First-principles data

At the r2SCAN level, Pd2Sc3Ge4 (C2/m, No. 12) shows a states at the Fermi level of 0.33 per eV per atom.